First-principles data

Task: estimate the r2SCAN result for the recoil ejection of MoO6S from the surface of monolayer of MoS2, then modified (added O: 5.7 per nm²) (kick along the outward normal to the group MoO6S as a whole, which has 1 Mo-O bond to the surface and whose Mo lies 2.66 Å below the highest atom, 1.40 nm² cell at 0 K).
Answer: Mo–O bond length to the surface before the recoil 2.06 Å, Mo-S bond length within the group (before the kick) 2.77 Å, mean Mo-O bond length within the group (before the kick) 1.89 Å, mean O-S bond length within the group (before the kick) 1.50 Å, initial net Bader charge of the group -0.28 e and QTAIM charge of the kicked Mo atom prior to the kick 2.32 e